Simulation summary

[optB88-vdW] zinc-blende GaSb (remark: doubtful): Vickers hardness predicted by an empirical model = 4.112 GPa, longitudinal sound velocity vl (polycrystalline) = 3.898 km s⁻¹, transverse acoustic velocity vT in polycrystalline form = 2.287 km s⁻¹, θD from the mean sound velocity = 241.5 K; vs measured: Knoop hardness = 4.48 GPa (sphalerite, varies by 0.27 GPa with indenter orientation), longitudinal speed of sound = 4.3 km/s, transverse speed of sound = 2.52 km/s, Debye temperature = 266 K (referred to 0 K)